Task: estimate the DFT (PBEsol) result for BeCdSi2As4 (I-4, #82) (-1.5% strain applied along the [001] axis).
Answer: E_strain 1.126 meV/atom and uniaxial normal stress (compression negative) -1.119 GPa

Task: estimate the AM05 result for Tl2PbI3Cl (Cm, #8).
Answer: conduction-band effective mass 0.47 m_0

Task: estimate the PET-MAD-S 1.6 (machine-learned potential) result for ordered Ba0.5Sr0.5F (R-3m, #166).
Answer: heat of formation -3.13 eV per atom

Task: estimate the DFT (PBEsol) result for Al2NP (Pmc21, #26).
Answer: conduction-band effective mass 0.24 m_0

Task: estimate the optB88-vdW+SOC result for LiRuF6 (P312, #149) (under biaxial strain of +2.4% in the (0001) plane).
Answer: total magnetic moment per atom 0.37 Bohr magnetons per atom

Q: What does SevenNet-0 (machine-learned potential) give for CsSnCO3F (P-6m2, #187) (remark: without LO-TO splitting)?
A: The highest optical phonon frequency at Γ is 1389 cm⁻¹.

Task: estimate the TM result for Cs2ScLuS4 (P-3m1).
Answer: calculated band-gap energy 1.81 eV

Task: estimate the DFT (r2SCAN) result for MgCa2F6 (P-31m, #162) (+3% uniaxial deformation along [0001], cell otherwise fixed).
Answer: wavenumber of the lowest-lying optical phonon at the Brillouin zone centre (negative if imaginary) -54.40 cm⁻¹, mean high-frequency relative permittivity 2.057, directionally averaged long-wavelength refractive index 1.434 and refractive index difference ne − no -0.037